Computed values

| Crystal | Symmetry | Functional | Calculated band gap [eV] |
|---|---|---|---|
| TiRuO4 | Cmmm | r²SCAN | 0.00 |